lanthanum titanium trioxide (R$\bar{3}$c) was studied in r²SCAN+U, where its electron effective mass equals 1.50 m_e.